compound	space group	method	theoretical minimum direct band gap [eV]
rhombohedral CdSiS3	R-3	optPBE-vdW	1.248
Ga3Al2P2As3	R3m	hybrid DFT (HSE06)	2.016